We ran DFT-LDA on tetragonal pentaerythritol (C5H12O4) (at p = 2 GPa) and found that its me* is 0.83 m_0.
We ran PET-OMAD-S (machine-learned potential) on orthorhombic LiHg2TlTe4 (Ama2) and found that its formation energy from the elements is -0.27 eV atom⁻¹.
When tetragonal Pd5PbP (P4/mmm) is calculated with PET-MAD-S 1.6 (machine-learned potential), the formation energy from the elements is -0.46 eV atom⁻¹.
When monoclinic Rh2Co (C2/m) (+1.5% [010] uniaxial strain, lateral dimensions fixed) is calculated with DFT (PBEsol), the density of states within about 0.2 eV of the Fermi energy is 1.420 states/eV per atom, the DOS spin polarization near EF is 11.30 %, the maximum atom-resolved spin moment is 1.884 Bohr magnetons, the strain energy is 3.638 meV per atom and the uniaxial tensile stress (negative in compression) is 6.296 GPa.
When rhombohedral CsNa2As (R-3m) is calculated with r2SCAN meta-GGA, the me* is 0.13 m_0.
We ran DFT (PBEsol) on orthorhombic FeBi2O6 (Pnnm) and found that its density of states within about 0.4 eV of the Fermi energy is 0.350 states/eV per atom, its DOS spin polarization near EF is -19.94 % and its maximum atom-resolved spin moment is 1.770 Bohr magnetons.
We ran HSE06@PBE on GaAl5P4As2 (Cm) (+2% biaxial strain in the (001) plane, other dimensions held) and found that its calculated band gap is 2.17 eV.
We ran HSE06+D3(BJ) on rhombohedral CdBi2S4 (R-3m) and found that its calculated direct band gap is 1.415 eV.